formula & case & theory & remark & k_t^2 [%] \\
\hline
gadolinium-doped wurtzite GaN (16.7% of cation sites) & (0001) film at -1% biaxial strain, one quasi-random Ga40Gd8N48 cell & LDA & not checked against measurements & 3.1 \\
wurtzite AlN with Sc on 41.7% of the cation sites & (0001) film at -3% biaxial strain, one quasi-random Al28Sc20N48 cell & LDA & the same calculation in r2SCAN+rVV10 missed its lab check & 13.5 \\
wurtzite AlN with Hf on 4.17% of the cation sites and C on 4.17% of the anion sites & stress-free, one quasi-random Al46Hf2C2N46 cell & r2SCAN+rVV10 & this method missed its lab check & 9.9 \\
wurtzite GaN with Sc on 41.7% of the cation sites & (0001) film at -3% biaxial strain, one quasi-random Ga28Sc20N48 cell & r²SCAN & not checked against measurements & 2.2 \\
wurtzite AlN with In on 8.33% of the cation sites & (0001) film at +3% biaxial strain, one quasi-random Al44In4N48 cell & PBEsol & the same calculation in r2SCAN+rVV10 missed its lab check & 15.2 \\
wurtzite AlN alloyed with Be and Si at 8.33% and 8.33% of the cation sites, respectively & stress-free, one quasi-random Al40Be4Si4N48 cell & r2SCAN+rVV10 & this method missed its lab check & 5.8 \\
w-Zn0.67Mg0.33O with 4.17% Sc and 2.08% compensating vacancies on the cation sublattice & stress-free, one quasi-random Zn29Mg16Sc2O48 cell & PBEsol & not checked against measurements; functionals disagree widely & 19.9 \\
wurtzite AlN alloyed with Sr and Si at 4.17% and 4.17% of the cation sites, respectively & stress-free, one quasi-random Al44Sr2Si2N48 cell & r²SCAN & the same calculation in r2SCAN+rVV10 missed its lab check & 6.0 \\
wurtzite AlN alloyed with Zn and Si at 8.33% and 8.33% of the cation sites, respectively & (0001) film at -3% biaxial strain, one quasi-random Al40Zn4Si4N48 cell & LDA & the same calculation in r2SCAN+rVV10 missed its lab check & 2.8 \\
wurtzite GaN with Ca on 12.5% of the cation sites and compensating vacancies on 4.17% of the N sites & stress-free, one quasi-random Ga42Ca6N46 cell & r²SCAN & not checked against measurements; the gap is narrow, which makes responses unsure & 5.5 \\
wurtzite GaN alloyed with Ca and Ti at 8.33% and 8.33% of the cation sites, respectively & (0001) film at -2% biaxial strain, one quasi-random Ga40Ca4Ti4N48 cell & PBEsol & not checked against measurements & 1.9 \\
wurtzite GaN alloyed with Be and Si at 25% and 25% of the cation sites, respectively & stress-free, one quasi-random Ga24Be12Si12N48 cell & HSE06 & not checked against measurements & 0.7 \\
wurtzite GaN alloyed with Ca and Zr at 25% and 25% of the cation sites, respectively & stress-free, one quasi-random Ga24Ca12Zr12N48 cell & r²SCAN & not checked against measurements & 17.5 \\
wurtzite AlN with Sc on 25% of the cation sites & stress-free, one quasi-random Al36Sc12N48 cell & r2SCAN+rVV10 & this method missed its lab check & 16.1 \\
w-AlN with 6.25% Hf and 2.08% compensating vacancies on the cation sublattice & (0001) film at +3% biaxial strain, one quasi-random Al44Hf3N48 cell & r2SCAN+rVV10 & this method missed its lab check & 22.3 \\
wurtzite AlN alloyed with Sr and Hf at 4.17% and 4.17% of the cation sites, respectively & stress-free, one quasi-random Al44Sr2Hf2N48 cell & PBEsol & the same calculation in r2SCAN+rVV10 missed its lab check & 9.2 \\